First-principles data

Y2CuP2O [C2/m], at 300 K / r²SCAN / frequency below which heat is carried in 100 nm grains (50%) 66 cm-1 / frequency below which heat is carried in 100 nm grains (90%) 227 cm-1